First-principles data

Zr5Ge4 (P21/c, #14), partner: Cu(001), face: (1 0 0); a learned potential, on a structure that it relaxed and DFT didn't; MLIP work of adhesion W_ad with Cu(001) (MLIP-relaxed structure, no DFT relaxation) 3.17 J m⁻²; wetting ratio with the copper (001) surface predicted by a machine-learning force field on a geometry optimised by that force field and not by DFT 0.84; ML-potential excess energy per unit area of the interface with Cu(001) (relaxed with the same potential only, not with DFT) 0.48 J m⁻²
NaAlC (P4/nmm, #129); HSEsol; magnetic moment 0.00 μ_B/atom
Ti2Cu2GeSi (I4mm); r²SCAN; mean atomic volume 14.1 Å3/atom
Ni12Zn9Sn2Ge (Cm, #8); r²SCAN; K_0 163 GPa
Ru2TaSn (I4/mmm, #139); r²SCAN; G 107 GPa; Young's modulus 281 GPa
PdPt5(131) surface (Cmmm, #65); r²SCAN; work function 5.62 eV
GeAs4S8 (F-43m); r2SCAN+rVV10; crystal density 3.60 g cm⁻³; energy relative to the most stable decomposition products 78 meV/atom; energy of cohesion 3.29 eV/atom
HfTaFeCoAs2 (Pmn21, #31); r²SCAN; magnetic moment 0.00 μ_B/atom
Pd3Se8 (R-3, #148); r²SCAN; magnetic moment 0.00 μ_B/atom
Na2Ba4O5 (P-1, #2); HSE06; theoretical E_gap 4.15 eV
Y2AlRh2F15 (R-3c, #167); r²SCAN; K_0 26 GPa
Co2NbAl(21-30) surface (P63/mmc, #194); r²SCAN; surface energy per unit area 2.69 J m⁻²
VSbO4 (vanadium antimonate) (I41/amd, #141); r²SCAN; magnetic moment 0.00 μ_B/atom
NaDyO2 (R-3m), (10-14) surface, against: CdTe; r2SCAN+rVV10 (remark: about 2.2 eV less on a face of like energy; 4f levels left out); ionization energy (IE) calculated with a semilocal XC functional 5.04 eV; electron affinity (semilocal DFT) 0.03 eV
CoGa2Al (Cmcm, #63); r²SCAN; G 60 GPa; Young's modulus 153 GPa
RaWS4 (P4/nbm); HSE06; theoretical smallest direct gap 2.30 eV